* reaction dmbd* → CH3C(CH)C(CH2)CH3* + H* on Ru(0001), dmbd: 2,3-dimethylbutadiene: r²SCAN+rVV10//rev-vdW-DF2 (remark: the same calculation in rev-vdW-DF2 missed its lab check) activation energy from the adsorbed reactant 0.22 eV, transition-state level on the energy profile, with the gas-phase reactant as zero -2.73 eV
* elementary step *Al(acac) → *Al + *acac over Mo(321), acac: acetylacetonate: r²SCAN+rVV10//rev-vdW-DF2 (remark: the same calculation in rev-vdW-DF2 missed its lab check; the saddle has no imaginary mode on a rigid slab; DFT didn't follow the whole path) activation energy from the adsorbed reactant 0.92 eV
* CCHCHCHC(ads) → CHCHCHC(ads) + C(ads) on Rh(111): RPBE//rev-vdW-DF2 activation energy from the adsorbed reactant 1.72 eV